DFT results

adsorbed Mn cluster of size n = 6 on Ti(0001), most favorable stacked or standing-up configuration / PBEsol (remark: includes a change of the slab's own moment; the program warned about an electronic state; the slab's magnetism may be an artefact; its magnetic state differs between methods) / minimum intra-cluster Mn-Mn bond length 2.42 Å / min. distance to a surface titanium atom 2.26 Å / sum of the Hirshfeld spin moments of the cluster atoms 15.2 μ_B / adhesion energy relative to the free cluster frozen in its supported geometry (positive = bound) 13.85 eV
amorphous Na2Si2O5 network, one N2 molecule, lowest-energy site in one cell, centered 1.07 Å from the nearest atom of the pristine glass, shortest contact N–Na 2.51 Å / rev-vdW-DF2 on r2SCAN+rVV10 geometries (remark: not checked against measurements; a learned potential made the glass; bonds of the glass change) / incorporation energy relative to the isolated gas species (negative if bound) 0.41 eV